Calculated properties

formula & symmetry & case & method & remark & E_form [eV/atom] \\
\hline
TaNi2S3 & P2_1/m & sheet, 1 layer & HSE06+D3(BJ) & doubtful: it includes the strain energy of another functional's geometry & -0.64 \\
LaGaO3 & Imma & - & HSE06 & - & -2.85 \\